crystal	symmetry	case	method	remark	result	expt.
Fe3Ir5(221) surface	Cmmm	-	r²SCAN	on (221), C nearest to Ir, O to Fe	kinetic barrier to dissociative adsorption of CO2 gas with the r2SCAN meta-GGA 0.062 eV	-
LaZr4N4	I4/m	-	r²SCAN	-	B0 177 GPa	-
SrGaAlSe4	P4/nbm	-	r²SCAN	-	elastic shear modulus 21 GPa; modulus of elasticity 52 GPa	-
YBi3S6	P21/m	neutral V_{Bi}, bismuth-rich environment	r2SCAN+rVV10	-	formation energy 2.75 eV	-
HfAs(041) surface	Cmcm	-	r²SCAN	-	γ_surf 1.44 J m⁻²	-
ZnWO4	P2/c	-	r²SCAN	-	ε_STH − ε_VBM 1.53 eV; self-trapping energy of the hole polaron 0.41 eV; depth of the self-trapped hole level on O 1.53 eV	-
normal spinel zinc ferrite	-	-	HSE06	-	calculated minimum direct band gap 2.93 eV; mass density 5.32 g/cm³; E_hull (compound itself excluded from the hull) -4 meV per atom	smallest direct gap 2.3 eV (spinel, optical), density 5.4 g/cm³ (spinel, X-ray density)
zinc-blende ZnPo	-	-	r2SCAN+rVV10	-	E_f -0.27 eV per atom	-